Calculated properties

Na4U3S8 (space group R-3m, No. 166) | HSE06 | computed band gap Eg: 2.31 eV
YAmV2O8 (space group I-4m2, No. 119) | r2SCAN | electron effective mass me* along the c direction: 25 m_e